{"compound": "gas-phase dissociative electron attachment e⁻ + CuCp(PH3) → Cu(PH3)⁻ (as loosely held pieces) + Cp", "method": "ωB97M-V//ωB97X-D3(BJ)", "remark": "not checked against measurements", "thermochemical threshold energy at 0 K [eV]": 2.79}
{"compound": "gas-phase dissociative electron attachment e⁻ + ZnMeEt → ZnEt⁻ + CH3", "method": "r²SCAN-D4//ωB97X-D3(BJ)", "remark": "not checked against measurements", "thermochemical threshold energy at 0 K [eV]": 2.18}